compound  system  theory  remark  E(0/-1) − E_V, with E_V of Si0.75Ge0.25 [eV]
Si vacancy near the SiO2/Si0.75Ge0.25(001) interface (Si0.75Ge0.25 strained to Si)  5.0 Å into the Si0.75Ge0.25 from interface 1, at a site bonded to 1 Ge + 3 Si  r2SCAN  one site in one model; a nearby site is lower; a lower state of another sort isn't counted; not converged with the cell's size; the same calculation in HSE06 missed its lab check  0.10
a Si vacancy near the interface of pseudomorphic Si on Si0.75Ge0.25(001)  7.6 Å into the Si0.75Ge0.25 from interface 1, at a site bonded to 1 Ge + 3 Si  r2SCAN  one site in one model; a broken-symmetry spin state; the same calculation in HSE06 missed its lab check  0.34